Calculated properties

PW6B95-D3(BJ)//ωB97X-D3(BJ) predicts that the gas-phase protolysis MoCp2Cl2 + HI → MoCpCl2I + CpH (remark: the same calculation in ωB97M-V missed its lab check on activation energies) has a transition-state enthalpy at 298 K (relative to the separated reactants, singlet path, step 1 of 2) of 89.4 kJ/mol.

HSE06 on r2SCAN geometries gives an extra Ga atom in amorphous LaAlO3 (charge 0, mean over cells' lowest sites) (remark: not checked against measurements; a learned potential made the glass; charge or spin leaves the guest in some cells) a solution energy (against a free Ga atom) of -0.26 eV.